DFT results

Sr2CeBiO6 (P21/c) by DFT-r2SCAN => permittivity at 633 nm (ε1) 3.1, permittivity at 633 nm (ε2) 5.7
In5RhLa3 (P-62m, hexagonal) by DFT-r2SCAN => permittivity at 633 nm (ε1) 0.29, permittivity at 633 nm (ε2) 23
Zn5AuZr6 (Immm, orthorhombic) by DFT-r2SCAN => permittivity at 633 nm (ε1) 3.9, permittivity at 633 nm (ε2) 23
Sb3Te2S8 (C2/m, monoclinic) by r2SCAN+rVV10 => permittivity at 633 nm (ε1) 8.8, permittivity at 633 nm (ε2) 11
Cu6Ba2P5 (I4/mmm, tetragonal) by DFT-r2SCAN => permittivity at 633 nm (ε1) -1.0, permittivity at 633 nm (ε2) 5.9
SnSbSe3 (P2_1/m, monoclinic) by r2SCAN+rVV10 => permittivity at 633 nm (ε1) 20, permittivity at 633 nm (ε2) 20
Zr2Fe3Sn (P63/mmc) by DFT-r2SCAN => permittivity at 633 nm (ε1) -3.5, permittivity at 633 nm (ε2) 22
AlGa2Pd4Y (R-3m, rhombohedral) by DFT-r2SCAN => permittivity at 633 nm (ε1) -11, permittivity at 633 nm (ε2) 7.4